When Y₄ZnPdAu₂Al₈ (Cm, no. 8) (uniaxial strain ∥ [001]: +3%, transverse dimensions constant) is calculated with PET-OMat-S (machine-learned potential), the strain energy E_s is 7.977 meV/atom and the uniaxial stress (tension positive) is 4.172 GPa.
When FeSi-type RuSi (under uniaxial strain of +2.4% in the [110] direction) is calculated with PBEsol, the strain energy E_s is 6.658 meV/atom and the uniaxial stress (tension positive) is 6.838 GPa.
We ran SevenNet-0 (machine-learned potential) on PdPt2Sb2 (R-3m) (-2% uniaxial strain along [11-20]) and found that its strain energy E_s is 0.010 meV/atom and its uniaxial stress (tension positive) is -0.071 GPa.
When ordered Zr₀.₅Ti₂.₅S₄ (Cmmm, no. 65) (under uniaxial strain of +3% in the [001] direction) is calculated with r2SCAN (remark: doubtful), the strain energy E_s is 6.741 meV/atom.
We ran vdW-DF on Cs₃NbO₄ (Imm2, no. 44) (under biaxial strain of -1.5% in the (001) plane) and found that its strain energy E_s is 1.794 meV/atom and its average in-plane stress (tensile positive) is -0.691 GPa.
We ran SevenNet-l3i5 (machine-learned potential) on Bi₂Si₃O₉ (P6₃/m, no. 176) (under biaxial strain of -1.5% in the (10-10) plane) and found that its strain energy E_s is 2.305 meV/atom and its average in-plane stress (tensile positive) is -1.766 GPa.
When CaMgMo₂N₆ (P1, no. 1) (under biaxial strain of -1% in the (010) plane) is calculated with PET-OMAD-S (machine-learned potential), the strain energy E_s is 1.112 meV/atom and the average in-plane stress (tensile positive) is -1.315 GPa.
We ran SevenNet-0+D3(BJ) (machine-learned potential) on C₂H₁₂F₆N₆Ti (C2/m, no. 12) (under biaxial strain of -1.2% in the (001) plane) and found that its strain energy E_s is 0.647 meV/atom and its average in-plane stress (tensile positive) is -0.859 GPa.
When Au₄Ga₃Bi₃ (P3m1, no. 156) (+1% biaxial (0001) strain at constant perpendicular cell length) is calculated with MACE-MPA-0 (machine-learned potential), the strain energy E_s is 1.847 meV/atom and the average in-plane stress (tensile positive) is 1.197 GPa.
We ran EAM (force field) on Ni₃Au₄ (I4/mmm, no. 139) (under uniaxial strain of -2.4% in the [100] direction) and found that its strain energy E_s is 1.717 meV/atom and its uniaxial stress (tension positive) is -1.723 GPa.
When NaAlSi (P4/nmm, no. 129) (under biaxial strain of +1% in the (001) plane) is calculated with PET-OMat-S (machine-learned potential), the strain energy E_s is 1.183 meV/atom and the average in-plane stress (tensile positive) is 0.885 GPa.
When Sr6Pt2Au (P-31m) (-1.2% biaxial strain in the (0001) plane) is calculated with optB88-vdW, the strain energy E_s is 1.380 meV/atom and the average in-plane stress (tensile positive) is -0.522 GPa.
We ran r2SCAN on Ta₂O₅ (C2/m, no. 12) (under uniaxial strain of -2.4% in the [100] direction) and found that its strain energy E_s is 1.603 meV/atom and its uniaxial stress (tension positive) is -0.821 GPa.
We ran EAM (force field) on Co₄Ni₃Cu (P2/m, no. 10) (uniaxial strain ∥ [010]: +2%, transverse dimensions constant) and found that its strain energy E_s is 3.827 meV/atom and its uniaxial stress (tension positive) is 5.282 GPa.
We ran SevenNet-0 (machine-learned potential) on CoPt₂Ni₉ (P4/mmm, no. 123) (under uniaxial strain of -0.8% in the [100] direction) and found that its strain energy E_s is 0.225 meV/atom and its uniaxial stress (tension positive) is -0.750 GPa.
When Cu₇PtAu (Imm2, no. 44) (+2.4% biaxial (100) strain at constant perpendicular cell length) is calculated with EAM (force field), the strain energy E_s is 8.722 meV/atom and the average in-plane stress (tensile positive) is 4.483 GPa.
When LaLuV2O8 (I-4m2) (-2.4% biaxial strain in the (100) plane) is calculated with MACE-MPA-0 (machine-learned potential), the strain energy E_s is 16.34 meV/atom and the average in-plane stress (tensile positive) is -7.962 GPa.
When Hf₂Ti₂SnS₁₀ (C2/m, no. 12) (under biaxial strain of +2.4% in the (100) plane) is calculated with PET-MAD-S 1.6+D3(BJ) (machine-learned potential), the strain energy E_s is 6.726 meV/atom and the average in-plane stress (tensile positive) is 2.000 GPa.
When SiC (P3m1, no. 156) (under uniaxial strain of -2% in the [1-100] direction) is calculated with Vashishta (force field), the strain energy E_s is 4.366 meV/atom and the uniaxial stress (tension positive) is -6.735 GPa.
When Fe2IrRh3Pt3 (Cm) (+0.5% biaxial strain in the (010) plane) is calculated with SevenNet-l3i5 (machine-learned potential) (remark: not the ground state), the strain energy E_s is 0.403 meV/atom and the average in-plane stress (tensile positive) is 0.928 GPa.
We ran r2SCAN on TiV₂NiSi₂ (R-3m, no. 166) (under biaxial strain of -4.5% in the (0001) plane) and found that its strain energy E_s is 30.73 meV/atom and its average in-plane stress (tensile positive) is -6.374 GPa.
When CaFeIrGe₂ (I-4m2, no. 119) (under biaxial strain of +1.5% in the (100) plane) is calculated with MACE-MPA-0 (machine-learned potential), the strain energy E_s is 4.198 meV/atom and the average in-plane stress (tensile positive) is 2.484 GPa.
When rutile MgF₂ (P4₂/mnm, no. 136) (under biaxial strain of -2% in the (001) plane) is calculated with optB88-vdW, the strain energy E_s is 5.679 meV/atom and the average in-plane stress (tensile positive) is -4.100 GPa.
We ran r2SCAN on Be₃Zn₃S₄Te₂ (P3m1, no. 156) (under biaxial strain of -0.75% in the (0001) plane) and found that its strain energy E_s is 1.220 meV/atom and its average in-plane stress (tensile positive) is -1.247 GPa.
We ran PBEsol on LiSn₂Cl₅ (P1, no. 1) (under biaxial strain of +2% in the (001) plane) and found that its strain energy E_s is 0.454 meV/atom and its average in-plane stress (tensile positive) is 0.249 GPa.
When paramelaconite (Cu₄O₃) (under uniaxial strain of +1.5% in the [100] direction) is calculated with MACE-MPA-0 (machine-learned potential), the strain energy E_s is 0.743 meV/atom and the uniaxial stress (tension positive) is 1.294 GPa.
When Mg3HgZn4Se8 (P3m1) (-1% biaxial strain in the (0001) plane) is calculated with PET-MAD-S 1.6 (machine-learned potential), the strain energy E_s is 1.554 meV/atom and the average in-plane stress (tensile positive) is -1.009 GPa.
We ran LDA on cubic LaAlO₃ (under biaxial strain of +1% in the (001) plane) and found that its strain energy E_s is 2.463 meV/atom and its average in-plane stress (tensile positive) is 4.123 GPa.
When ordered Cd₀.₂Zn₀.₈S₀.₄Se₀.₆ (Imm2, no. 44) (under biaxial strain of -2% in the (100) plane) is calculated with Stillinger-Weber (force field), the strain energy E_s is 7.082 meV/atom and the average in-plane stress (tensile positive) is -2.550 GPa.
When Cu3AsTe4 (Pmn21) (-0.75% biaxial strain in the (001) plane) is calculated with PET-OMat-S (machine-learned potential), the strain energy E_s is 0.769 meV/atom and the average in-plane stress (tensile positive) is -0.610 GPa.
When Ag₂HgSiS₃Te (Cm, no. 8) (under biaxial strain of -2% in the (010) plane) is calculated with PET-OMAD-S (machine-learned potential), the strain energy E_s is 4.752 meV/atom and the average in-plane stress (tensile positive) is -1.584 GPa.
We ran BEEF-vdW on RhNiAgIn₃ (Amm2, no. 38) (under biaxial strain of +2% in the (001) plane) (remark: doubtful) and found that its strain energy E_s is 5.965 meV/atom.